Formula  Symmetry  Case  Theory  Remark  Mean electron effective mass [m_e]
Cu1 I1 In1 P1  I212121, orthorhombic  -  PBE  doubtful: the gap is so narrow that the bands may be inverted  0.06
HgBr  I4/mmm  -0.8% uniaxial strain along [100]  r2SCAN  -  0.35